{"compound": "low-density non-crystalline InGaZnO4 (mass density 5.53 g/cm³)", "system": "O atom (neighbours Ga at 1.81 Å (which has 4 O), In at 2.11 Å (6 O), In at 2.34 Å (5 O); 3.36 Å from the defect) at an O vacancy (charge +2; the missing O was bonded to 1 Ga and 2 Zn; nearest metals Zn at 2.3 Å, Ga at 2.3 Å, Ga at 3.0 Å, Zn at 3.2 Å and Ga at 3.8 Å), 1 eV line broadening, absolute energy scale set by the measured peak of ZnO", "method": "r2SCAN with half a core hole", "remark": "not checked against measurements; a learned potential made the glass; includes a lasting rearrangement of the glass", "cross section at the 1st of 3 maxima in the O K-edge NEXAFS spectrum [Mb]": 1.11, "O K-edge absorption cross section at the 2nd of 3 peaks [Mb]": 0.83, "σ_peak (O K-edge XAS, peak 3 of 3) [Mb]": 0.48}